PBE run on rock-salt KCl (Fm-3m), (110) surface, 11.3 Å film finished: electron affinity = 1.48 eV; vs lab value: KCl (Fm-3m): electron affinity = 0.413 eV